DFT-r2SCAN run on Bi-doped 4H-SiC (P6₃mc, 1.3×10²¹ cm⁻³, 2.78% of C sites substituted), ordered array of neutral impurities on hexagonal (h) sites, 4 nearest-neighbor Si, pure host's r2SCAN lattice, local symmetry 3m, spin-orbit coupling neglected (remark: not checked against measurements; another form is close in energy, and other methods may prefer it; the valence band edge is ill-defined) finished: calculated mean energy of the minority-spin Bi p level in the gap (above the valence band edge) = 0.29 eV, calculated bottom of the minority-spin Bi p level in the gap (above the valence band edge) = -0.33 eV, calculated top of the minority-spin Bi p level in the gap (above the valence band edge) = 0.940 eV, filling of the minority-spin Bi p level in the gap = 100 %, share on Bi of the minority-spin Bi p level in the gap = 30 %
TASK on r2SCAN geometries run on Bi-doped 4H-SiC (P6₃mc, 3.0×10²¹ cm⁻³, 6.25% of C sites substituted), ordered array of neutral impurities on hexagonal (h) sites, 4 nearest-neighbor Si, pure host's r2SCAN lattice, local symmetry 3m, spin-orbit coupling neglected (remark: not checked against measurements; another form is close in energy, and other methods may prefer it; the valence band edge is ill-defined) finished: calculated mean energy of the minority-spin Bi p level in the gap (above the valence band edge) = 0.57 eV, calculated bottom of the minority-spin Bi p level in the gap (above the valence band edge) = 0.010 eV, calculated top of the minority-spin Bi p level in the gap (above the valence band edge) = 1.16 eV, filling of the minority-spin Bi p level in the gap = 100 %, share on Bi of the minority-spin Bi p level in the gap = 36 %